Computed values

- ordered BaMgSi0.5Ge0.5 (Pmc2_1): MACE-MPA-0 (machine-learned potential) E_f -0.4 eV atom⁻¹
- Sc5AgSe8 (I-4): PET-MAD-S 1.6 (machine-learned potential) E_f -1.7 eV atom⁻¹